Simulation summary

Crystal, Symmetry, Functional, Remark, Formation energy per atom [eV/atom]
PtSnS2Se2, "P2/m, monoclinic", optB88-vdW, -, -0.45
Co7Mo4Ti2, "R3m, rhombohedral", PBE, doubtful: it includes the strain energy of another functional's geometry, -0.14